Computed values

LaRuAl4Si2 [P4/mmm] by DFT (r2SCAN) → average vacancy-set energy 1.30 eV